Calculated properties

When the initial uptake of bis(cyclopentadienyl)ruthenium after the inhibitor pyridine (100 Pa; a layer with a one-molecule gap in each cell wherever it stays) on bare TiN(100) vs. amorphous SiO2 (4.1 OH nm⁻²) (p_precursor = 10 Pa) is calculated with transition-state theory on optB88-vdW//r²SCAN+rVV10 (no better than guessing on published processes) (remark: r2SCAN+rVV10 missed its lab check on sticking probabilities; first steps on ideal surfaces, not a film's selectivity; one patch of a glass that a learned potential made; the limits are for a further step that takes 1 s or no time; the slab has a lower form; this approach missed its lab check on selectivity; uptake on TiN(100) is rough), the log₁₀ of uptake rate on TiN(100) over SiO2 (lower limit, 150 °C) is -17.0, the log₁₀ of uptake rate on TiN(100) over SiO2 (lower limit, 250 °C) is -16.9, the log₁₀ of uptake rate on TiN(100) over SiO2 (lower limit, 350 °C) is -15.5, the upper limit of lg(R_TiN(100)/R_SiO2) at T = 150 °C is -6.6, the upper limit of lg(R_TiN(100)/R_SiO2) at T = 250 °C is -6.1 and the upper limit of lg(R_TiN(100)/R_SiO2) at T = 350 °C is -5.8.